Hg2Cd3ZnS6 (P1) by Stillinger-Weber (force field) => Voigt–Reuss–Hill shear modulus 31.76 GPa, Hill-averaged Young's modulus 81.88 GPa, highest Γ-point phonon frequency of the simulation cell 419.9 cm-1, mixing energy relative to Cd2HgS3 and Zn2HgS3 in the Cmc21 structure 5.440 meV/atom, Hill-averaged Poisson ratio 0.289, polycrystalline longitudinal sound velocity 4.321 km s⁻¹
BaMg5Ga2 (Immm), (100) surface, 11.2 Å film by optB88-vdW => electron work function 3.56 eV
Ag4SnSe5, (001) film, about 8 Å thick, with Ti for the outermost Sn by r²SCAN => D(E) averaged from about 0.2 eV below to about 0.2 eV above EF 0.420 states/eV per atom
Cu7Ag3(110) slab (P4mm), slab thickness = 7.7 Å by r2SCAN+SOC (remark: doubtful) => D(E) averaged from about 0.2 eV below to about 0.2 eV above EF 0.328 states/eV per atom
Sn2Ge5 (Cm), As_Ge (site 3 of 10), substituted fraction x = 1/30 by HSE (remark: doubtful) => substitution energy E_sub 0.20 eV
ScHfPt4Si2 (Amm2) by r²SCAN => D(E) averaged from about 0.4 eV below to about 0.4 eV above EF 0.301 states/eV per atom
CuAgScY, slab model of the (110) surface, thickness ≈ 10 Å by HSE12 => electron work function 3.49 eV
NiMg6O8 (Fm-3m) by r²SCAN => electron effective mass m* 1.00 m₀
Al3Fe4, slab model of the (001) surface, ~10 Å thick ({100} of the parent cubic lattice), outermost Al replaced by Si by PBEsol+DMFT => long-time d-shell moment in the paramagnet (maximum over sites) 1.481 μB, highest instantaneous on-site magnetic moment of the d electrons 2.106 μB
CoMo2B2 (Immm) by HSE => D(E) averaged from about 0.2 eV below to about 0.2 eV above EF 0.413 states/eV per atom
ordered ZrSe0.5S0.5 (Pc) by HSE03 => spectral reflectance at 589 nm 47.45 %, n(589 nm) 3.249, imaginary part of the refractive index at 589 nm 2.584
ReAcMgO6 (P312), Re_i⁰, supercell size: 27 atoms by r2SCANh (remark: doubtful) => calculated largest gap near EF 1.070 eV
HfY5P6 (C2/m) by r²SCAN => a 6.853 Å, lattice parameter b 11.86 Å, lattice parameter c 6.852 Å
CoNbHfSi2 (C2/m), Ga_Si (next to 3 Co, 4 Hf, 1 Nb and 1 Si), substituted fraction x = 1/12 by PET-MAD-S 1.6 (machine-learned potential) => substitution energy E_sub 0.89 eV
Cd6TeSe5 (P1) by BEEF-vdW (remark: doubtful: it includes the strain energy of another functional's geometry) => formation energy per atom -0.45 eV per atom
La3B2N4(100) slab (Immm), slab thickness = 3.6 Å by GGA-PBEsol => electron work function 2.52 eV